Si substituting for Al at the Σ3 (111)[1$\bar{1}$0] symmetric tilt grain boundary in CsCl-type NiAl, 7.04 solute atoms per nm²
functional: DFT (r2SCAN)
shortest Si-Ni contact: 2.40 angstrom
shortest Si-Al contact: 2.89 angstrom
silicon solute charge by Bader partitioning: 0.09 e
normal expansion relative to the clean grain boundary: 0.01 angstrom